Calculated properties

At the r²SCAN+rVV10 level, the reaction O-H* + Hf(MeCp)2Me(OMe) → O-Hf(MeCp)2(OMe)* + CH4 (Hf(MeCp)2Me(OMe) = methoxo(methyl)bis(methylcyclopentadienyl)hafnium) at a full inhibitor layer of bis(dimethylamino)dimethylsilane (bound by SiMe2(NMe2)2 + H* → SiC4H12N* + C2H7N; 2.1 per nm²), less one molecule per cell, on amorphous SiO2 with 4.1 OH per nm² (1.45 nm² cell) (remark: one patch of a glass that a learned potential made; the reference layer relaxed to a lower form; the slab has a lower form) shows a Bader partial charge on the reacting O atom in the transition-state structure of -1.50 e, a Bader partial charge on the reacting H atom in the transition-state structure of 0.54 e, a Bader partial charge on the reacting Hf atom in the transition-state structure of 2.33 e and a Bader partial charge on the reacting C atom in the transition-state structure of -0.49 e.